* Ga vacancy near the interface of amorphous Al2O3 on β-Ga2O3(-201), site 2.3 Å deep in the β-Ga2O3 layer from interface 1: HSE06 hybrid DFT (remark: one site in one model; this method missed its lab check) ε(-1/-2) above the β-Ga2O3 valence band maximum 1.91 eV, ε(-2/-3) above the β-Ga2O3 valence band maximum 2.22 eV
* interstitial H near the interface of amorphous SiO2 on β-Ga2O3(010), 0.6 Å into the amorphous SiO2 from interface 2, bonded to 1 O at charge +1, bonded to 1 Ga at charge -1: r2SCAN meta-GGA (remark: one site in one model; a metastable level in HSE06; the same calculation in HSE06 missed its lab check) ε(0/-1) above the β-Ga2O3 valence band maximum 1.12 eV